Calculated properties

When Rh3Zr2Hf in Immm is calculated with PET-OMAD-S (machine-learned potential), the polycrystalline shear modulus in the Voigt-Reuss-Hill approximation is 50.66 GPa, the E_Hill is 138.2 GPa, the isotropic Poisson ratio (VRH) is 0.364, the polycrystalline longitudinal sound velocity is 4.729 km s⁻¹, the transverse elastic wave velocity in the polycrystal is 2.188 km s⁻¹ and the Debye temperature derived from elastic moduli is 282.5 K.
We ran r2SCAN on a Pb-on-Au substitution in AuAgBaS2 in C2/m (sublattice concentration 1/6) and found that its average nearest-neighbor distance at the 2-coordinate dopant site is 3.068 Å and its volumetric strain based on volume per atom is 13.20 %.